Formula & Case & Functional & Remark & Result \\
\hline
the reaction Al(dmap)(CH3)2* → Al(dmap)(CH3)* + CH3* on Al/Cu-terminated θ-CuAl2(101) & dmap: 1-dimethylamino-2-propoxide & optB88-vdW//rev-vdW-DF2 & this method puts whole depositions too far uphill & ΔE_rxn (species adsorbed separately) -0.29 eV \\
amorphous indium gallium zinc oxide with an atomic ratio of In:Ga:Zn = 2:1:3 & O atom (bonded to 3 In and 1 Ga; to 3 In without the defect; 3.01 Å from the defect) at interstitial H (charge -1; as H on metal; nearest metals Zn at 1.6 Å, In at 1.9 Å, In at 3.1 Å, In at 3.3 Å and Zn at 3.5 Å) & r2SCAN & such values missed their lab check; a learned potential made the glass; usually not the lowest form at this charge & ¹⁷O quadrupolar coupling constant C_Q -1.89 MHz; EFG asymmetry parameter η 0.18 \\
substitutional Ti on the Sc sublattice at the Al3Sc(111)/bilayer graphene coincidence interface & 1 solute per 0.87 nm², 3:16 surface-cell coincidence, twist 30°, graphene strain 1.8% and 1.8% & RPBE+D4 & not checked against measurements; an idealized interface, with no sites tried inside the graphene & solute binding energy at the most stable site relative to a substitutional site in bulk Al3Sc, negative if bound -0.16 eV \\
hexagonal GaN & Pb substitutional on Ga (Pb(Ga)), q = -1 & r2SCAN + T-matrix & not checked against measurements; the defect's scattering is probably a little low; a charged defect's resonance can depend on the cell's size & ν_res, lowest resonant scattering frequency of phonons, sharp or broad, from phase shifts 2.1 THz \\
LiNbO3-type TaLiO3 & Au substitutional on Li (Au(Li)), at the chemical-potential limit giving the lowest formation energy, Δμ(Au) = 0 eV, Δμ(Li) = -3.31 eV (elemental references) & r2SCAN with HSE06 band edges & an unsure finite-size correction; not checked against measurements & defect formation energy at the valence band maximum (q = +4) -5.72 eV \\
gas-phase dissociative ionization e⁻ + TiCl3(hfac) → TiCl2(hfac) + Cl⁺ + 2 e⁻ & hfac: hexafluoroacetylacetonato & PBE0-D3(BJ)//ωB97X-D3(BJ) & not checked against measurements & thermochemical threshold Eth(0 K) 15.88 eV \\
reaction Ir(acac)(CO)2* → Ir(CH3C(O)CC(CH3)O)(CO)2* + H* on Ir(111) precovered with 11.2 Al per nm² & 1.61 nm² cell, acac: acetylacetonate & harmonic transition-state theory on RPBE//rev-vdW-DF2 & the barrier may be far too high, as the path may not begin at the reactant's lowest pose; the surface itself rearranges; the search may have missed a lower arrangement of the layer; the barrier may be too low, as DFT didn't follow the whole path; may be too fast, as any rise to the separated fragments isn't counted & base-10 logarithm of the reactive sticking coefficient at 300 °C -4.1 \\
α-cristobalite SiO2(101) with 4.9 single silanols per nm² & C atom (in a molecule with no bond to the surface; bonded to 3 H and Ga) of intact adsorbed GaMe, coverage 0.61 per nm² & PBEsol ΔSCF on r2SCAN+rVV10 geometries & its lab check passed, but had no case like this; at best metastable, as a reacted form is lower & EB(C 1s) (adsorbate-free surface E_vac = 0, calibrated to one experimental line) 288.70 eV \\